We ran DFT (PBEsol) on Mo2N (100) [Pmmn, #59] (7.2-Å-thick slab) and found that its surface energy is 3.0 J/m2.

We ran MACE-MPA-0 (machine-learned potential) on NiAu4 (110) [I4/m, #87] (8.9-Å-thick slab) and found that its surface energy is 1.0 J/m2.

When inverse perovskite Sr3GeO (100) [Pnma, #62] (14.2-Å-thick slab) is calculated with DFT (PBEsol), the surface energy is 0.6 J/m2.

We ran DFT (PBEsol) on Cs2InCrI6 (110) [Fm-3m, #225] (8.3-Å-thick slab) (remark: not the ground state) and found that its surface energy is 0.1 J/m2.

When NiTeO4 (110) [Imma, #74] (8.5-Å-thick slab) is calculated with r2SCAN meta-GGA (remark: not the ground state), the surface energy is 0.8 J/m2.

When ordered Zr0.5Ti0.5N (001) [I4_1/amd, #141] (6.6-Å-thick slab) is calculated with SCAN+rVV10 (remark: doubtful: it includes the strain energy of another functional's geometry), the surface energy is 1.7 J/m2.

When Ti4Ga5Sn (110) [P4/m, #83] (17.9-Å-thick slab) is calculated with HSE06 hybrid DFT (remark: doubtful: it includes the strain energy of another functional's geometry), the surface energy is 2.0 J/m2.

When wolframite-type GaTaO4 (001) (7.4-Å-thick slab) is calculated with DFT (PBEsol), the surface energy is 1.5 J/m2.

When the (100) surface of Y2PdGe2 [P4/mbm] (6.8 Å film) is calculated with r2SCAN meta-GGA, the surface energy is 1.3 J/m2.

We ran MACE-MPA-0 (machine-learned potential) on TaW2Mo (010) [Imm2, #44] (11.2-Å-thick slab) and found that its surface energy is 3.1 J/m2.

We ran DFT (PBEsol) on Ti4NbRu5 (110) [P4/mmm, #123] (4.3-Å-thick slab) and found that its surface energy is 2.6 J/m2.

When the (11-20) surface of SrNiTeO6 [P312] (5.0 Å film) is calculated with r2SCAN meta-GGA, the surface energy is 1.2 J/m2.

We ran DFT (PBEsol) on Fe3Al4 (100) [I4/mmm, #139] (4.5-Å-thick slab) and found that its surface energy is 2.4 J/m2.

We ran HSE12+SOC on TaVW4 (110) [P4/mmm, #123] (6.7-Å-thick slab) (remark: doubtful: it includes the strain energy of another functional's geometry) and found that its surface energy is 3.7 J/m2.

We ran r2SCAN meta-GGA on the (11-20) surface of YbCuSb [P63mc] (8.9 Å film) (remark: doubtful: it includes the strain energy of another functional's geometry) and found that its surface energy is 1.0 J/m2.

When V2Ir3Zn (101) [P4/mmm, #123] (10.7-Å-thick slab) is calculated with rVV10 (remark: doubtful: it includes the strain energy of another functional's geometry), the surface energy is 2.7 J/m2.

When Y2IrSi (010) [Amm2, #38] (10.3-Å-thick slab) is calculated with HSE06 hybrid DFT (remark: doubtful: it includes the strain energy of another functional's geometry), the surface energy is 1.4 J/m2.

We ran HSE12s+SOC on Heusler HfNi2Al (110) (10.6-Å-thick slab) (remark: doubtful: it includes the strain energy of another functional's geometry) and found that its surface energy is 1.8 J/m2.

We ran PET-OMat-S (machine-learned potential) on the (010) surface of Sr2N2Cl [C2/c] (4.1 Å film) and found that its surface energy is 0.6 J/m2.

We ran EAM (force field) on TaWMo4Al2 (11-20) [R-3m, #166] (6.6-Å-thick slab) and found that its surface energy is 1.7 J/m2.

We ran optPBE-vdW on Pt2Ni3Al5 (110) [P4/mmm, #123] (4.2-Å-thick slab) (remark: doubtful: it includes the strain energy of another functional's geometry) and found that its surface energy is 1.4 J/m2.

We ran r2SCAN meta-GGA on Y2Pt6Si (001) [C2/m, #12] (11.7-Å-thick slab) and found that its surface energy is 1.0 J/m2.

We ran r2SCAN meta-GGA on the (010) surface of Ni2CuAl4 [Amm2] (6.9 Å film) and found that its surface energy is 2.0 J/m2.

When CoNi2Al4 (0001) [R-3m, #166] (6.5-Å-thick slab) is calculated with rev-vdW-DF2 (remark: doubtful: it includes the strain energy of another functional's geometry), the surface energy is 1.8 J/m2.